Formula  Space group  Functional  Phonon free energy F_ph(50 K) [meV atom⁻¹]  Phonon free energy F_ph(100 K) [meV atom⁻¹]  Phonon free energy F_ph(200 K) [meV atom⁻¹]  Phonon free energy F_ph(298 K) [meV atom⁻¹]  Phonon free energy F_ph(600 K) [meV atom⁻¹]  Phonon free energy F_ph(1000 K) [meV atom⁻¹]
langasite-type NbGa3Sr3Si2O14  -  DFT-r2SCAN  73  72  62  45  -41  -209
ZnGeN2  I-42d  DFT-r2SCAN  77  76  69  55  -22  -177
AuRhO2  P63/mmc  DFT-r2SCAN  65  63  52  33  -60  -239
orthorhombic NbAlO4  Pbcn  DFT-r2SCAN  80  79  74  63  -5  -149
rhombohedral InCuF6  R-3  DFT-r2SCAN  54  52  40  20  -79  -269
Ca3Mg2Cu2P4  P-3m1  DFT-r2SCAN  39  37  23  -1  -116  -327
antifluorite Na2Se  Fm-3m  r²SCAN+rVV10  27  22  1  -31  -173  -421
triclinic AgSiF6  P-1  DFT-r2SCAN  65  62  51  33  -60  -239
FeTaO4  P2/c  r²SCAN+U  70  69  61  46  -34  -197
monoclinic MnP2O7  P2_1  r²SCAN+U  99  99  93  82  18  -117
monoclinic FeCa2SbO6  P2_1/c  r²SCAN+U  64  63  55  39  -46  -214
MgGaCrS4  Imma  DFT-r2SCAN  45  43  30  9  -98  -298